Calculated properties

When Sb_Ru at the prismatic ⟨a⟩ edge dislocation in elemental ruthenium in P63/mmc (Burgers vector 1/3⟨11-20⟩, line along [0001], glide plane (1-100), one defect per 8.5 Å of line) is calculated with DFT-PBEsol, the shortest interatomic distance to Sb at the core is 2.63 Å, the q_Löwdin(Sb) at the dislocation core is 0.03 e, the distance r from the core center, most stable site is 1.7 Å and the ΔV/V (Voronoi) of its most favorable site in the clean core is 21.2 %.